Calculated properties

Compound & Space group & Case & Functional & Remark & Result \\
\hline
hexagonal GaN & P6_3mc, no. 186 & Ti replacing Ga at the I_2 fault, (0001) plane,, charge +1 & r²SCAN & not checked against measurements & dopant segregation energy at the site closest to the fault plane, taken from the side of the polar fault with the lower dopant energy, negative values meaning segregation is favored 0.158 eV; dopant segregation energy at the most favorable site near the fault, taken from the side of the polar fault with the lower dopant energy, negative values meaning segregation is favored 0.006 eV \\
amorphous SiO2 surface bearing 4.1 Si-CH3 groups per square nanometer & - & etch step (*O)2Si(CH3)2 + HCl(g) → (*O)2SiCl(CH3) + CH4(g) (HCl replacing CH3), at the Si that starts bonded to O at 1.64, O at 1.65, C at 1.84 and C at 1.85 Å, whose 1.84 Å bond breaks, 1.45 nm² cell & RPBE//r²SCAN+rVV10 & r2SCAN+rVV10 missed its lab check on barriers; may include the release of crowding strain; one patch of a glass that a learned potential made; one site of one small amorphous model & barrier height ΔE‡ above the adsorbed pre-reaction complex 2.04 eV; transition-state energy relative to the separated reactants 2.01 eV; reverse activation barrier with respect to the adsorbed final state 3.27 eV \\
gaseous As(OMe)3 & - & name: trimethoxyarsine & ωB97M-V//ωB97X-D3(BJ) & - & cation energy change on optimisation from the neutral molecule's geometry -0.61 eV \\
H2O adsorbed on bare monoclinic ZrO2(-111) & - & coverage 0.75 per nm², intact & r²SCAN+rVV10 & at best metastable, as a reacted form is lower in r2SCAN+rVV10 & surface deformation energy 0.35 eV; adsorbate strain energy (distortion/interaction analysis) 0.15 eV; interaction energy of adsorbate and substrate frozen in their adsorbed geometries -1.84 eV; change in nonlocal dispersion energy on adsorption -0.15 eV; ΔZPE_ads 0.09 eV; highest harmonic wavenumber of the adsorbate 3813 cm^-1 \\
am-InGaZnO4 & - & Ga atom (bonded to 4 O; 3.08 Å from the defect) at an O vacancy holding one H (charge -1; as H on metal; the missing O was bonded to 2 Ga and 1 Zn; nearest metals Ga at 1.9 Å, Zn at 2.1 Å, Ga at 2.7 Å, Ga at 3.1 Å and Zn at 3.4 Å) & r²SCAN & not checked against measurements; a learned potential made the glass; it may ionize in a larger cell; metals trap two of the electrons, and in HSE06 such forms are almost never as stable as charge +1; without the cell's charged background, about 0.2 eV higher per unit of positive charge; with the core hole its sign may differ & initial-state Ga 1s core-level shift (CLS) from the mean Ga binding energy in the defect-free film 0.03 eV; Ga 1s binding energy shift in the initial-state approximation, relative to the same atom without the defect 0.05 eV \\
SnBr4 adsorption complex on clean Cu(111) & - & coverage 1.14 per nm², reacted: split into SnBr2 (on Cu) and 2 × Br (on Cu), 2 Br-Sn bonds opened & r²SCAN+rVV10 & - & change in nonlocal dispersion energy on adsorption -0.96 eV \\
bond scission of adsorbed BHBr that gives BBr* and H* on tungsten (110) & - & - & harmonic transition-state theory on optB88-vdW//rev-vdW-DF2 & the same calculation in rev-vdW-DF2 missed its lab check on barriers & base-10 logarithm of the forward reaction rate constant in s⁻¹ at 200 °C 10.3; base-10 logarithm of the forward reaction rate constant in s⁻¹ at 300 °C 10.8; base-10 logarithm of the forward reaction rate constant in s⁻¹ at 400 °C 11.1; log10 of the reverse rate coefficient in s⁻¹ per surface site at 300 °C, for unit coverages of the reacting species 9.2 \\
bond-breaking step Al(N(CH3)2)F2_ads → Al(N(CH3)2)F_ads + F_ads on the Al/Ir-terminated IrAl(110) slab & - & - & RPBE//rev-vdW-DF2 & this method puts whole depositions too far uphill & reaction energy E_rxn, non-interacting separate adsorbates 0.59 eV \\
Mo at the coincidence interface of Ru(0001) with bcc Ta(110) & - & one solute atom per 0.76 nm², matched at 6:5 surface cells, rotated by 19.5°, Ta strained by 0.2% and -1.8% & r²SCAN & not checked against measurements; an idealized interface, with no sites tried inside the Ta; the conductor would break within itself first & solute energy on the Ta cleavage surface minus that on a substitutional site in bulk Ru (negative means segregation) 1.39 eV \\
amorphous In-Zn oxide (In:Zn = 5:1) & - & O atom (bonded to 3 In; 3.65 Å from the defect) at interstitial H (charge -1; as H on metal; nearest metals In at 1.9 Å, In at 2.0 Å, In at 2.7 Å, In at 2.9 Å and In at 3.4 Å) & HSE06 on r²SCAN geometries & such values missed their lab check; a learned potential made the glass; usually not the lowest form at this charge; includes a lasting rearrangement of the glass & C_Q (e²qQ/h) of ¹⁷O 3.98 MHz \\
decomposition of MoO2Cl2* to MoOCl2* + O* over silicon-terminated tetragonal MoSi2(112) with preadsorbed chlorine (4.8 atoms/nm²) & - & 1.24 nm² cell & rev-vdW-DF2 & the saddle has no imaginary mode on a rigid slab; the surface itself rearranges; the layer rearranges into a higher form than its reference, and a lower one may exist & d_TS(Mo-O), breaking bond 2.18 angstrom; net charge on the adsorbate at the saddle point (Bader partitioning) -2.81 e \\
splitting of adsorbed Ta(NH)I2 into adsorbed Ta(NH)I and one iodine adatom on the nitrogen-terminated (10-11) plane of epsilon-phase TaN & - & - & optB88-vdW//rev-vdW-DF2 & the same calculation in rev-vdW-DF2 missed its lab check & barrier height from the adsorbed reactant to the transition state 0.28 eV \\
AlH(CH3)2F adsorbed on the (100) facet of RuAl with Al as the terminating layer & - & - & rev-vdW-DF2 & - & shortest bond from adsorbate Al to surface Al 2.65 angstrom; nearest surface Ru distance from adsorbate Al 2.70 angstrom; nearest surface Al distance from adsorbate C 2.45 angstrom; nearest surface Al distance from adsorbate F 1.82 angstrom; nearest surface Al distance from adsorbate H 1.71 angstrom; maximum Al–C bond distance in the adsorbate 2.07 angstrom \\
free-standing monolayer 1H-MoS2 with a 21.8°, S-S-bonded 5-7 tilt boundary and one adsorbed Pd atom & - & where it lands & r²SCAN+rVV10 & the spin state depends on the k-mesh & atomic moment of palladium by Hirshfeld analysis 0.11 μ_B; net magnetic moment (spin) 2 μ_B \\
gas-phase dissociative ionization e⁻ + GeMe3(SiMe3) → GeMe2(SiMe3)⁺ + CH3 + 2 e⁻ & - & - & B2GP-PLYP-D3(BJ)//ωB97X-D3(BJ) & not checked against measurements & 0 K thermochemical threshold energy 9.24 eV \\
a-Si3N4 with 4.3 NH2/nm² and 4.3 NH/nm² & - & trihydrido(trimethylamine)aluminium adsorbed, 1.16 nm² cell, gas at 10 Pa & transition-state theory on ωB97M-V//r²SCAN+rVV10 & not checked against measurements; one patch of a glass that a learned potential made; the slab has a lower form & log10(equilibrium coverage) of the molecularly adsorbed species at 250 °C, as a fraction of sites and with reactions neglected -3.1 \\
Al0.75Sc0.25N (wurtzite), Hf content 6.25% of cation sites, compensating cation vacancies 2.08% of cation sites & - & stress-free, one quasi-random Al32Sc12Hf3N48 cell & r²SCAN+rVV10 & - & theoretical density 3.952 g/cm3; effective polar optical phonon frequency in the plane normal to c 611 cm^-1; effective polar phonon frequency along c 449 cm^-1 \\
second intermediate in the aqueous cleavage of the Ge-Ge bond of Ge(GeH3)(OH)2-GeH3 (a cluster model of germanium) by water (helped by NH3) & - & 3 further explicit waters, etchant at 1 mol/L, associative path; at this point: with the bond broken and a new group on the center & ωB97M-V/SMD//B3LYP-D4 & - & net atomic charge of the germanium centre from intrinsic atomic orbitals 1.34 e; IAO partial charge of the leaving germanium atom -0.39 e \\
gaseous SnF(NH2)3 & - & name: triamidofluorotin & r²SCAN-D4//ωB97X-D3(BJ) & not checked against measurements & vertical IP 9.32 eV; AIE 8.76 eV; adiabatic electron affinity EA_ad 0.70 eV; VDE of the anion 1.96 eV \\
Y-doped polar orthorhombic Hf0.5Zr0.5O2 (Pca2₁) with Y on 6.25% of cation sites and charge-compensating vacancies on 1.56% of O sites & - & (111) film at -1% biaxial strain, one quasi-random Hf15Zr15Y2O63 cell, single domain, axis 1 the long one and 3 along the polarization as counted from fluorite & GGA-PBEsol & not checked against measurements & stiffness matrix element C44 82 GPa; stiffness matrix element C55 81 GPa; stiffness matrix element C66 116 GPa \\
a free-standing (100) film of 6 cation layers cut from monoclinic (P21/c) HfO2 & - & with 2 HF taken up on each face per 27 Å² cell & r²SCAN+rVV10 & not checked against measurements & layer-averaged cation Bader charge (cation layer 1 from the surface, mean of top and bottom) 2.70 e; layer-averaged cation Bader charge (cation layer 2 from the surface, mean of top and bottom) 2.66 e; layer-averaged cation Bader charge (cation layer 3 from the surface, mean of top and bottom) 2.65 e \\
Si-O bond-breaking step in wet etching of low-k SiCOH (modeled by the Si(OSiH3)2(CH3)-OSiH3 cluster) by aqueous OH⁻ & - & 3 further explicit waters, etchant at 1 mol/L, associative path & B3LYP-D4/C-PCM & this method missed its lab check & increase in Gibbs energy at 25 °C across the pair of points setting the barrier in ωB97M-V 73.2 kJ mol⁻¹ \\
In-Ga-O in the amorphous phase (In:Ga at. ratio 3:1) & - & O atom (bonded to 3 In and 1 Ga; 3.75 Å from the defect) at interstitial H (charge -1; as H on metal; nearest metals In at 1.8 Å, In at 2.1 Å, In at 3.1 Å, In at 3.5 Å and In at 3.7 Å) & LAK on r²SCAN geometries & such values missed their lab check; a learned potential made the glass; usually not the lowest form at this charge & C_Q (e²qQ/h) of ¹⁷O 1.04 MHz \\
gas-phase dissociative electron attachment e⁻ + ZnEt(SiMe3) → ZnEt + SiMe3⁻ & - & - & ωB97M-V//ωB97X-D3(BJ) & not checked against measurements & 0 K thermochemical threshold energy 1.98 eV \\
loss of one H atom from adsorbed SiH2Br2 to the surface, forming SiHBr2* and H*, on Si-terminated Mo3Si(110) & - & - & r²SCAN+rVV10//rev-vdW-DF2 & the same calculation in rev-vdW-DF2 missed its lab check; it probably has a faster way to split; the top lies below the separated reactants or products & barrier height from the adsorbed reactant to the transition state 0.17 eV; transition-state level on the energy profile, with the gas-phase reactant as zero -1.61 eV \\
rutile TiO2 & P4_2/mnm, no. 136 & V(O), charge 0, spin 1, about C1 symmetry, nucleus: Ti with 6 O at 1.98 to 2.05 Å, 5.45 Å from the atom with the most spin & HSE & hardly checked against measurements for such a metal; much of the isotropic part may be the PAW potential's error; the orbital term is left out, and may be large & ⁴⁷Ti Fermi contact term a_iso 14.6 MHz \\
Ni_6 cluster on the clean α-Al2O3(0001) surface & - & unreacted with the surface & GGA-PBEsol & the same calculation in r2SCAN+rVV10 missed its lab check; the flat form isn't level & energy of the heaped or upright form less the flat-lying form 0.52 eV \\
interstitial fluorine in amorphous indium gallium zinc oxide (In:Ga:Zn = 1:3:2) & - & at a site where it rests at charge -1 as a fluoride ion, with F bonded to Zn at 2.04 Å, In at 2.22 Å, In at 2.23 Å, Fermi level at the conduction band minimum, against ½F2 & HISS & a learned potential made the glass; not checked against measurements; one site in one model & formation energy in charge state -1 -4.17 eV \\
orthorhombic HfAu3 & Pmmn, no. 59 & r2SCAN structure, axes a < c < b & PBEsol + Boltzmann transport with a constant mean free path & the same calculation in r2SCAN missed its lab check; so anisotropic that a polycrystal's value can lie far from the mean & apparent carrier conc. n_Hall at 295 K (from magnitude of avg. R_H) 46.7 ×10²² cm⁻³; Hall mobility μ_H at 295 K per nanometer of mean free path 0.0940 cm²/(V s) \\
p(2×2)-reconstructed clean Si(100) with buckled dimers & - & one impact of a neutral 35 eV Ar atom, incident along the normal, aimed at a point 0.1 Å from the highest Si atom, on a line that passes 0.10 Å from Si at the top and 1.82 Å from Si 1.4 Å below the top, slab at 0 K & r²SCAN molecular dynamics & not checked against measurements; one trajectory, not a mean & number of the slab's bonds left broken (between the atoms that remain, after relaxing) 11; number of new bonds in the slab (between the atoms that remain, after relaxing) 18 \\
aqueous Si-N bond scission in SiF3-NH2 (a cluster representing silicon nitride) by HF in the presence of H3O⁺ & - & 3 further explicit waters, etchant at 1 mol/L, its parts already together, associative path & ωB97M-V/SMD//B3LYP-D4 & this method missed its lab check; ωB97M-V's Si-N barriers are far below those from measured etch rates & gas-phase electronic contribution to the activation free energy at 25 °C 70.0 kJ mol⁻¹; continuum solvation term of the activation Gibbs energy ΔG‡ at 25 °C 9.8 kJ mol⁻¹; ΔZPE term of the free-energy barrier ΔG‡ at 25 °C -6.2 kJ mol⁻¹; thermal enthalpy part of the Gibbs energy barrier at 25 °C 0.1 kJ mol⁻¹; entropy term (-TΔS) of the free energy barrier at 25 °C -0.7 kJ mol⁻¹ \\
thermal ALD of CoSi2 on Si-terminated CoSi2(111) from Co(EtCp)2, then Si3H8 & - & doses: 10 Pa for 2 s then 100 Pa for 10 s, with 5 s purges & a mean-field microkinetic model on rev-vdW-DF2 (worse than guessing on published processes) & this model missed its lab check; growth from the precursor alone may be false; the model has no sink for the precursor's carbon, so any that stays limits growth; no growth of CoSi2, with solid C favoured; that may be false, as this functional puts deposition too far uphill & net Co GPC at 400 °C 0.065 atoms/nm²; net Si GPC at 400 °C 0.13 atoms/nm² \\